Calculations on Ge1 O8 Si2 Sn1 [Cmm2] with MACE-MPA-0 (machine-learned potential) yield a formation energy from the elements of -2.21 eV per atom.

With PBE+U, we obtain for Co2Zn2Ta2O9 [P-3c1] a formation energy from the elements of -2.36 eV per atom.

Calculations on ordered Mg0.5Zn0.5Se [R3m] with PBEsol yield a formation energy from the elements of -0.92 eV per atom.

With PBE, we obtain for NbHfO4 [Cmmm] a formation energy from the elements of -2.99 eV per atom.

With MS2, we obtain for Si4 Ti1 V1 W2 [Pmm2] (remark: doubtful: it includes the strain energy of another functional's geometry) a formation energy from the elements of -0.11 eV per atom.

With PET-OMAD-S+D3(BJ) (machine-learned potential), we obtain for N5 Sc4 Y1 [I4/m] a formation energy from the elements of -2.15 eV per atom.

With MACE-MPA-0 (machine-learned potential), we obtain for O6 Pb2 Sn1 Zr1 [Fm-3m] a formation energy from the elements of -2.04 eV per atom.

With r²SCAN, we obtain for Bi4 I1 O4 Sb1 [C2/m] a formation energy from the elements of -0.89 eV per atom.

With PBEsol, we obtain for PbSrTi2O6 [P-6m2] a formation energy from the elements of -2.58 eV per atom.

With r²SCAN, we obtain for Ge2InGaTe5 [P3m1] (remark: doubtful: it includes the strain energy of another functional's geometry) a formation energy from the elements of -0.16 eV per atom.

Calculations on ZrMnSn2 [Pmm2] (spins ferromagnetic) with PBEsol yield a formation energy from the elements of -0.11 eV per atom.

With PET-MAD-S 1.6 (machine-learned potential), we obtain for NaCuHgTe2 [P-4m2] a formation energy from the elements of -0.26 eV per atom.

With PBE+D3(BJ), we obtain for Cs5 Na1 Se3 [P-62m] (remark: doubtful: it includes the strain energy of another functional's geometry) a formation energy from the elements of -0.98 eV per atom.

Calculations on indium orthoniobate [I-4m2] with PBE yield a formation energy from the elements of -2.12 eV per atom.

With r²SCAN, we obtain for tetragonal Ruddlesden-Popper Sr3Hf2O7 (remark: doubtful: it includes the strain energy of another functional's geometry) a formation energy from the elements of -3.60 eV per atom.

With PBEsol, we obtain for CrNbN2 [P-6m2] a formation energy from the elements of -0.89 eV per atom.